DFT results

When Ba11 Cd1 O24 Te4 (space group I4₁/a, No. 88) (temperature: 300) is calculated with r²SCAN+rVV10, the κph ∥ c (300 K, BTE, r2SCAN) is 1.06 W/m·K.